DFT results

Formula, Space group, Case, Functional, Result
Hf7ZrC2N2, No. 5, -, MACE-MPA-0 (machine-learned potential), transverse acoustic velocity vT in polycrystalline form 2.691 km/s; Debye temperature from elastic constants 354.0 K
Sr3CaFe4O12, No. 38, "neutral strontium vacancy (site 3 of 3), 40-atom supercell", r²SCAN, average outward movement of the atoms coordinating the defect site 0.051 Å; largest host-atom relaxation distance 0.075 Å
BaCaCuO3, No. 12, "(100) surface, film 18.6 angstroms in thickness", BEEF-vdW, electronic density of states near the Fermi level (within about 0.2 eV) 0.119 states/eV per atom
HgZn2O3, No. 43, "cadmium substitutional on zinc (site 1 of 3), substituted fraction x = 1/8", r²SCAN+D3(BJ)-ATM, ΔE_sub 0.8 eV